DFT results

* interstitial O near the a-HfO$_2$/a-InGaZn$_4$O$_7$ interface, on the a-InGaZn$_4$O$_7$ side, 0.5 Å from interface 1, bonds: 2 O at charge +2, 2 Hf and 1 Zn at charge -2: r2SCAN (remark: one site in one model; shallow levels aren't counted; includes a wider rearrangement of the stack; the defect moves or rebonds away from this site; its depth differs with its charge) stable charge state at the VBM of amorphous InGaZn$_4$O$_7$ 2 e, q(E$_F$ = E$_{CBM}$), a-InGaZn$_4$O$_7$ -2 e